Formula & Space group & System & Functional & Remark & Result \\
\hline
gas-phase dissociative ionization e⁻ + V(NMe2) → V + NMe2⁺ + 2 e⁻ & - & - & PBE0-D3(BJ)//ωB97X-D3(BJ) & not checked against measurements; a ground state's spin is unsure; the ion is taken intact, though it has a lower isomer & thermodynamic threshold energy at 0 K 11.99 eV \\
the gas-phase reaction Fe(chd)(CO)3 → Fe(chd)(CO)2 + CO & - & chd: 1,3-cyclohexadiene & PBE0-D3(BJ) & this method missed its lab check; a ground state's spin is unsure & bond dissociation enthalpy at 298 K 199.2 kJ/mol; ΔS(298 K, 1 bar) for the reaction 166 J/(mol K) \\
electron-induced loss of a singly charged hydrogen cation from gas-phase ZrHCl leaving neutral ZrCl and 2 free electrons & - & - & r2SCAN-D4//ωB97X-D3(BJ) & not checked against measurements; a ground state's spin is unsure & thermodynamic threshold energy at 0 K 16.57 eV \\
CF2 on the bare copper (100) surface & - & associative (non-dissociative) adsorption at 0.99 nm⁻² & vdW-DF2 & the same calculation in r2SCAN+rVV10 missed its lab check & adsorption energy (negative if bound) -1.24 eV \\
InGaZnO4 (amorphous, low density, 5.53 g/cm³) & - & Zn atom (bonded to 4 O; 3.87 Å from the defect) at interstitial H (charge -1; as H on metal; nearest metals In at 1.7 Å, Zn at 2.7 Å, In at 2.7 Å, Zn at 3.9 Å and Ga at 3.9 Å) & HSE06 on r2SCAN geometries & such values missed their lab check; a learned potential made the glass; usually not the lowest form at this charge; includes a lasting rearrangement of the glass; the sign means little, as η is near 1 & C_Q (e²qQ/h) of ⁶⁷Zn -15.9 MHz \\
orthorhombic RuTaSi & No. 46 & r2SCAN-relaxed structure, c < a < b & PBEsol + Boltzmann transport with a constant mean free path & the same calculation in r2SCAN missed its lab check; so anisotropic that a polycrystal's value can lie far from the mean & apparent carrier density 1/(e·abs(⟨R_H⟩)) at 295 K 0.702 ×10²² cm⁻³; Hall mobility μ_H at 295 K per nanometer of mean free path 3.53 cm2/V·s \\
quartz (SiO2) & No. 154 & Mg dopant on a Si site (MgSi), total spin moment of 0 μB in the 0 charge state and 1 μB in the -1 charge state & DFT (r2SCAN) & it has rearranged away from the named sites; the spin is unsure; a lower electronic state was found; one vibration describes it poorly; such values missed their lab check & S (q = 0, from the q = -1 geometry) 9.9; effective harmonic phonon energy of the q = 0 potential energy curve in the 0/-1 configuration coordinate diagram 41 meV; S (q = -1, from the q = 0 geometry) 160; effective harmonic phonon energy of the q = -1 potential energy curve in the 0/-1 configuration coordinate diagram 33 meV \\
5-layer stack of WS2 in AbA BcB CaC AbA CaC stacking & - & bottom-up stacking notation, uppercase anions & optB86b-vdW & not checked against measurements & VBM energy with the top-side vacuum level set to zero -5.318 eV; CBM energy referenced to the top-surface vacuum level -4.235 eV \\
free-standing α-Al2O3(01-12) slab (corundum, R-3c) with 8 cation layers & - & indexed with a = 4.8 Å, b = 4.8 Å, c = 13.0 Å, coverage of 1 H2O per 24 Å² on each surface & PBEsol on r2SCAN+rVV10 geometries & not checked against measurements; sensitive to the arrangement of H & absolute difference in E_vac between the top and bottom surfaces 0.01 eV \\
transition state of the gas-phase ligand exchange Si(CH3)3(N(CH3)2) + SiH2Cl2 → SiCl(CH3)2(N(CH3)2) + SiH2ClCH3 & - & on the singlet potential energy surface & ωB97X-D3(BJ) & - & abs(ν_imag) 96 cm-1; q_Hirshfeld (first reactant fragment) 0.56 e \\
conversion of adsorbed WBr5 and adsorbed hydrogen into adsorbed WBr4 and adsorbed HBr on W(110) & - & - & optB88-vdW//rev-vdW-DF2 & this method puts whole depositions too far uphill & reaction energy for separately adsorbed reactants and products 1.34 eV \\
gas-phase dissociation TiCl3(OEt) → TiCl2(OEt) + Cl & - & - & r2SCAN-D4//ωB97X-D3(BJ) & not checked against measurements & dissociation energy at 0 K 4.30 eV \\
porous OSG (SiCOH) with CH3/Si = 2/3 (Si27C18O45H54 cell) & - & reaction Si-O + HF → Si-F + H-O of one molecule with one Si-O bond, reactant complex at a single typical site: bond length 1.62 Å, Si under attack with 3 O and 1 C neighbors, departing O with 2 Si neighbors and a bond angle of 139° & r2SCAN+rVV10 & the glass is a bond-switching model & d(Si–O) between the attacked and leaving atoms 1.62 Å; r(Si_attacked–F_molecule) 3.66 Å; r(F_mol···H_transferred) 0.95 Å; distance between the leaving O and the transferred H 2.75 Å \\
hexagonal Ti5Si3 & No. 193 & 0.2 at.% Ti-rich & RPBE + transition-state theory with r2SCAN vibrations & the same calculation in r2SCAN missed its lab check on diffusion in compounds; a lower path may exist & Arrhenius activation energy of the c-axis mass-transport diffusion coefficient of Ti (not the tracer coefficient) at 300 °C 2.74 eV; lg D of Ti parallel to c at 100 °C, mass-transport diffusivity rather than tracer diffusivity, D in cm² s⁻¹ -38.2; lg D of Ti parallel to c at 300 °C, mass-transport diffusivity rather than tracer diffusivity, D in cm² s⁻¹ -25.3; lg D of Ti parallel to c at 400 °C, mass-transport diffusivity rather than tracer diffusivity, D in cm² s⁻¹ -21.7 \\
the gas-phase protolysis BCl3 + HCOOH → BCl2OCHO + HCl & - & - & ωB97M-V//ωB97X-D3(BJ) & - & enthalpy of reaction at 298 K -15.5 kJ/mol; Gibbs free energy of the products relative to the reactants at 100 °C and 1 bar -13.4 kJ/mol; Gibbs free energy of the products relative to the reactants at 200 °C and 1 bar -12.5 kJ/mol; Gibbs free energy of the products relative to the reactants at 300 °C and 1 bar -11.8 kJ/mol; Gibbs free energy of the products relative to the reactants at 400 °C and 1 bar -11.0 kJ/mol \\
a-In-Zn-O (cation ratio In:Zn = 5:1) & - & In atom (neighbours O at 2.12, 2.13, 2.13, 2.15 and 2.18 Å; nearest metal Zn at 2.98 Å; 4.74 Å from the defect) at an O vacancy (charge +1; the missing O was bonded to 1 In and 2 Zn; nearest metals In at 1.7 Å, Zn at 2.1 Å, Zn at 2.7 Å, In at 3.6 Å and In at 3.6 Å) & DFT (r2SCAN) & a learned potential made the glass; this form is never the stable one in HSE06 & atomic s spin population ρ_s in the PAW sphere 0.002 electrons; α minus β p-electron population in the atom's PAW sphere 0.002 electrons; d-projected spin population within the atomic PAW sphere 0.001 electrons \\
diamond (C) & - & substitutional Be (BeC), total spin moment of 2 μB in the 0 charge state and 1 μB in the -1 charge state & DFT (r2SCAN) & the spin is unsure; such values missed their lab check & relaxation energy in charge state 0, from the equilibrium geometry of charge state -1 0.15 eV; S (q = 0, from the q = -1 geometry) 1.5; effective harmonic phonon energy of the q = 0 potential energy curve in the 0/-1 configuration coordinate diagram 101 meV; relaxation energy in charge state -1, from the equilibrium geometry of charge state 0 0.16 eV; S (q = -1, from the q = 0 geometry) 1.4; effective harmonic phonon energy of the q = -1 potential energy curve in the 0/-1 configuration coordinate diagram 115 meV \\
gas-phase reaction HfCl3I → HfCl3 + I & - & - & ωB97M(2)//PBE0-D3(BJ) & not checked against measurements & bond dissociation enthalpy at 298 K 355.6 kJ/mol \\
threefold-coordinated C atom on a top-layer Si site (three C neighbors, one dangling bond) near the polar 4H-SiC/SiO2 interface in model 4 & - & 0.9 Å into the 4H-SiC from interface 1, the Si face, (0001), of 4H-SiC against SiO2, total charge +1, reaction: C-H + H on an anion → bare C + H2 & DFT (r2SCAN) & one path at one site in one model; the same calculation in HSE06 missed its lab check & reverse activation energy 0.99 eV \\
gas-phase reaction MoHF4 → MoF3 + HF & - & - & CCSD(T)//PBE0-D3(BJ) & not checked against measurements & reaction enthalpy at 298 K 44.5 kJ/mol \\
forward step Co(CH3CH(CH2)NC(CH3)NCH(CH3)CH3)* → Co* + CH3CH(CH2)NC(CH3)NCH(CH3)CH3* on the mixed Co/Si-terminated CoSi(100) surface & - & - & rev-vdW-DF2 & DFT didn't follow the whole path & r(Co···N) of the scissile bond in the transition structure 2.20 Å; ν‡ (magnitude of the imaginary frequency, fixed slab) 11 cm-1; Bader charge on the adsorbate in the transition state (net) -1.09 e; ΔZPE‡ (forward) 0.01 eV \\
beta-Si3N4 & - & H–O complex (H_i–O_i), total spin moment of 0 μB in the +1 charge state and 1 μB in the 0 charge state & hybrid DFT (HSE06) & one charge is never the lowest (negative U) & E(+1/0) - E_VBM 1.25 eV; E_CBM - E(+1/0) 4.51 eV \\
reaction InF2(NH2)(g) + e⁻ → InF(NH2)⁺(g) + F⁻(g) + e⁻ & - & - & B2GP-PLYP-D3(BJ)//ωB97X-D3(BJ) & not checked against measurements & thermodynamic threshold energy at 0 K 8.99 eV \\
the reaction Ir(EtCp)(chd)(g) + 9/4 (CH3)3CNH2(g) → Ir(s) + 79/8 C2H4(g) + 9/4 HCN(g) & - & chd: 1,3-cyclohexadiene & ωB97M(2) with measured sublimation enthalpies & the same calculation in ωB97M-V missed its lab check & reaction enthalpy ΔH at T = 298 K 10.50 eV \\